Simulation summary

Task: estimate the rev-vdW-DF2 result for AlI2 adsorbed on Al/Rh-terminated RhAl(110) (remark: a pose with a barely broken bond is lower; some starts fell apart, so it may be short-lived).
Answer: shortest bond from adsorbate Al to surface Rh 2.34 Å, shortest bond from adsorbate Al to surface Al 3.06 Å, shortest bond from adsorbate I to surface Rh 2.76 Å and longest Al-I bond length within the adsorbate 2.83 Å

Task: estimate the rev-vdW-DF2 result for the AlF adsorbate on Rh(211).
Answer: shortest bond from adsorbate Al to surface Rh 2.54 Å and Al-F bond length within the adsorbate 1.67 Å